Calculated properties

1. CoRuTa2 (space group P4/mmm, tetragonal): PBE+rVV10L (remark: not the ground state) magnetic moment 0.37 μB/atom
2. Ga6PAs5 (space group P3m1, trigonal), neutral arsenic monovacancy (VAs) (site 3 of 5), 36-atom simulation cell, with respect to the elemental phases: DFT-PBEsol formation energy 3.01 eV
3. B3N2P (space group P3m1, trigonal), (11-20) facet, 8.3 Å thick: DFT-PBEsol mean distance to the nearest neighbour 1.590 Å, distance between the film's outermost nuclei 8.239 Å, shortest distance between two atoms 1.460 Å
4. Hf3C2N (space group Immm, orthorhombic), (001) facet, 14.5 Å thick: DFT-PBEsol density of states within about 0.2 eV of the Fermi level 0.354 states/eV per atom
5. CuTa (space group R-3m, rhombohedral): DFT-PBE density of states within about 0.2 eV of the Fermi level 0.760 states/eV per atom, mean Fermi velocity 5.314 10⁵ m/s
6. SnSiC2 (space group P-4m2, tetragonal): DFT (r2SCAN) calculated band gap 1.41 eV
7. Zr3Si3N8 (space group R3, rhombohedral), neutral silicon monovacancy (VSi), 28-atom supercell: HSE06@PBE (remark: doubtful) calculated widest gap near the Fermi level 1.642 eV
8. IrTiO3 (space group R3c, rhombohedral): revPBE density of states within about 0.4 eV of the Fermi level 0.577 states/eV per atom, spin polarisation near the Fermi level 56.58 %, largest spin moment on one atom 0.557 μB
9. cuprite-type Ag2O: DFT-PBEsol lattice constant a 4.715 Å, density 7.340 g/cm³, mean distance to the nearest neighbour 2.042 Å, shortest distance between two atoms 2.042 Å [experiment: a = 4.74 Å (C3 (cuprite type), diffraction), density 7.14 g/cm³ (cubic, 289.65 K)]
10. Al5AsSb4 (space group Cm, monoclinic): DFT-PBEsol volume 27.9 Å³/atom
11. Ti2N2ClBr (space group R3m, rhombohedral): PBE+D3(BJ) calculated widest gap near the Fermi level 0.667 eV, calculated gap between filled and empty levels 0.667 eV
12. NbSSe, tantalum on the niobium site (TaNb) in a sheet, in-plane strain ε_xx = ε_yy = +1%, 25% Ta: optB88-vdW (remark: doubtful) density of states within about 0.4 eV of the Fermi level 0.655 states/eV per atom
13. PdSi (space group P213, cubic), (001) facet, 4.8 Å thick: DFT-PBEsol surface energy 0.81 J/m2
14. PtK2F6 (space group P-3m1, trigonal), (10-10) facet, 20.4 Å thick: DFT-PBE electron affinity 3.35 eV
15. SnSi3 (space group P2/m, monoclinic), (100) facet, H-capped slab of thickness 11.4 Å: DFT (LDA) ionization potential 4.58 eV
16. AlGaN2 (space group Pmc21, orthorhombic), (010) facet, 10.9 Å thick: DFT-PBE electron affinity 3.53 eV